Computed values

CsRbNa4AsP (C2) | rMS-RPBEl (remark: doubtful: it includes the strain energy of another functional's geometry) | alloy formation enthalpy from the Pmm2 parent compounds CsRbNa₄As₂ and CsRbNa₄P₂ -0.001 meV per atom
Na₈Rb₂Cs₂AsP₃ (Fmm2) | WC (remark: doubtful: it includes the strain energy of another functional's geometry) | alloy formation enthalpy from the Pmm2 parent compounds CsRbNa₄As₂ and CsRbNa₄P₂ 0.190 meV per atom